[r2SCAN] an extra Ge atom in hydrogenated amorphous silicon nitride (SiN:H) with 20% H, charge +2, Fermi level at mid-gap, mean over cells' lowest sites (remark: not checked against measurements; the glass is a bond-switching model; the guest binds to a flaw of the glass in some cells): solution energy referenced to bulk Ge = 3.27 eV, solution energy relative to a free germanium atom = -0.61 eV
[r2SCAN+rVV10] BPSG with an atomic ratio B:P:Si = 3:2:14 (modeled as Si28B6P4O75), one HCl molecule, lowest-energy interstitial site of one cell, centre 2.9 Å from the nearest pristine host atom, shortest contact with the host H···O 1.61 Å (remark: not checked against measurements; the glass is a bond-switching model; for the intact gas, which may also react with the glass): incorporation energy relative to the isolated gas species (negative if bound) = -0.54 eV, zero-point vibrational energy (ZPVE) correction to the solution energy = 0.05 eV
[PBE0-D3(BJ) on r2SCAN+rVV10 geometries] a-SiCN:H with 39 at.% H (modeled as Si36N22C28H54), one NH3 molecule, min.-energy site, 1 cell, d(center–nearest atom) = 2.51 Å in pristine glass, min. contact d(H···H) = 2.26 Å (remark: not checked against measurements; the glass is a bond-switching model): incorporation energy relative to the isolated gas species (negative if bound) = -0.51 eV
[r2SCAN] rhodium metal (space group #225), iodine interstitial, lowest-energy site, I coordinated by 6 Rh, I from HI with H2 released (remark: not checked against measurements; the small cell strains the interstitial, raising its energy): energy of solution ΔE_sol (ZPE not included) = 8.47 eV, ZPE-corrected solution energy = 8.50 eV
[RPBE on r2SCAN geometries] excess Sn atom in non-crystalline Ru37Ta37N26, largest-void insertion with ionic relaxation, mean of the per-site values (remark: not checked against measurements; a learned potential made the glass): solution energy referenced to bulk Sn = 1.86 eV
[RPBE on r2SCAN geometries] nickel monoaluminide (space group #221), tin dopant on a nickel site, element-rich limits at μi = μi(pure element) or where a vacancy formation energy reaches zero, other compounds neglected (remark: not checked against measurements): E_sol(Sn), Ni-rich, μ_Sn = E_bulk(Sn) = 3.39 eV, E_sol(Sn), Al-rich, μ_Sn = E_bulk(Sn) = 2.35 eV
[r2SCAN] titanium disilicide (space group #70), tungsten dopant on a titanium site, element-rich limits at μi = μi(pure element) or where a vacancy formation energy reaches zero, other compounds neglected (remark: not checked against measurements): E_sol(W), Ti-rich, μ_W = E_bulk(W) = 0.54 eV, E_sol(W), Si-rich, μ_W = E_bulk(W) = -1.04 eV
[r2SCAN] ruthenium metal (space group #194), tungsten substitutional (remark: not checked against measurements): solution energy of W relative to bulk W = -0.25 eV
[r2SCAN] excess Pb atom in non-crystalline SiO2, charge state +1, EF at midgap, averaged over the lowest-energy site of each cell (remark: not checked against measurements; a learned potential made the glass): solution energy referenced to bulk Pb = 1.60 eV, solution energy relative to a free lead atom = -1.22 eV
[r2SCAN] excess Co atom in non-crystalline HfSiO4, charge state +2, EF at midgap, averaged over the lowest-energy site of each cell (remark: not checked against measurements; a learned potential made the glass): solution energy referenced to bulk Co = 0.93 eV, solution energy relative to a free cobalt atom = -3.69 eV
[r2SCAN] TiAlN2 (space group I41/amd), H trapped at a vacancy of Al, H next to 1 N, one Ti atom moved from its own site to a site of Al, including the vacancy's formation, H taken from H2 gas, removed Al referred to the pure element (remark: not checked against measurements): energy of solution ΔE_sol (ZPE not included) = 1.35 eV, ZPE-corrected solution energy = 1.52 eV
[r2SCAN+rVV10 on r2SCAN geometries] an extra Mg atom in amorphous MgSiO3, charge +2, Fermi level at mid-gap, mean over cells' lowest sites (remark: not checked against measurements; a learned potential made the glass; the glass settled further in some cells): solution energy referenced to bulk Mg = -2.50 eV, solution energy relative to a free magnesium atom = -4.32 eV
[rev-vdW-DF2 on r2SCAN+rVV10 geometries] organosilicate glass (SiCOH) with two methyl groups to three Si (modelled as Si27C18O45H54), one N2 molecule, at one cell's lowest site, centred 2.72 Å from the nearest atom of the undisturbed glass, closest contact N to H 2.64 Å (remark: not checked against measurements; the glass is a bond-switching model): incorporation energy relative to the isolated gas species (negative if bound) = -0.21 eV
[r2SCAN] excess Au atom in non-crystalline Ti37Al27C36, largest-void insertion with ionic relaxation, mean of the per-site values (remark: not checked against measurements; a learned potential made the glass): solution energy referenced to bulk Au = -0.42 eV
[DD-PBE0 on r2SCAN geometries] excess Mo atom in non-crystalline SiO2, charge state 0, ground-state site in each structural model, averaged over models (remark: not checked against measurements; a learned potential made the glass): solution energy relative to a free molybdenum atom = -0.55 eV
[r2SCAN+rVV10] amorphous hydrogenated silicon carbide (a-SiC:H) containing 42 at.% hydrogen (Si40C44H60 model), one N2 molecule, lowest-energy interstitial site of one cell, centre 2.27 Å from the nearest pristine host atom, shortest contact with the host N···H 2.29 Å (remark: not checked against measurements; the glass is a bond-switching model): incorporation energy relative to the isolated gas species (negative if bound) = 0.03 eV, zero-point vibrational energy (ZPVE) correction to the solution energy = 0.04 eV